- low-density amorphous structure of InGaZnO<sub>4</sub> at 5.53 grams per cubic centimetre, O atom (bonded to 2 Ga and 1 Zn; 2.95 Å from the defect) at an O vacancy (charge +2; the missing O was bonded to 1 In, 2 Ga and 1 Zn; nearest metals Ga at 2.1 Å, Ga at 2.2 Å, In at 2.5 Å, Zn at 2.8 Å and Ga at 3.7 Å): DFT-r2SCAN (remark: such values missed their lab check; a learned potential made the glass) quadrupole coupling C_Q of ¹⁷O -6.24 MHz, field-gradient asymmetry η 0.81